1. alpha-aluminum(III) oxide, Ge_Al–Mg_Al complex, charge +1, spin 1/2, about C1 symmetry, nucleus: Mg with 6 O at 1.93 to 2.11 Å, part of the defect, 2.01 Å from the atom with the most spin: HSE06 (remark: HSE06, which gave the structure, may spread the hole too far; the isotropic part lacks core polarization) isotropic ²⁵Mg hyperfine coupling a 2.02 MHz, axial ²⁵Mg hyperfine coupling b (A∥ = a + 2b) -0.51 MHz
2. magnesium monoxide (space group Fm-3m), B_Mg–H_i complex, charge +1, spin 1/2, about Cs symmetry, nucleus: Mg with 6 O at 2.07 to 2.12 Å, 4.69 Å from the atom with the most spin: r2SCAN on HSE06 geometries (remark: this charge is never the stable one; the isotropic part lacks core polarization) isotropic ²⁵Mg hyperfine coupling a -6.47 MHz, axial ²⁵Mg hyperfine coupling b (A∥ = a + 2b) -0.64 MHz
3. 4H-carborundum (space group P63mc), Mg_Si–Sc_Si complex, 4H polytype, charge +1, spin 2, on the hexagonal site of Si and the quasi-cubic site of Si, about Cs symmetry, nucleus: Mg with 4 C at 2.09 to 2.15 Å, part of the defect, 5.08 Å from the atom with the most spin: HSE06 (remark: the ground state is unsure; the isotropic part lacks core polarization) isotropic ²⁵Mg hyperfine coupling a 7.60 MHz, axial ²⁵Mg hyperfine coupling b (A∥ = a + 2b) 0.28 MHz
4. zinc-blende boron nitride, Mg_B–Vac_N complex, charge +1, spin 1/2, about C3v symmetry, nucleus: Mg with 3 N at 1.91 Å, part of the defect, 2.48 Å from the atom with the most spin: r2SCAN on HSE06 geometries (remark: the isotropic part lacks core polarization) isotropic ²⁵Mg hyperfine coupling a -43.9 MHz, axial ²⁵Mg hyperfine coupling b (A∥ = a + 2b) -5.24 MHz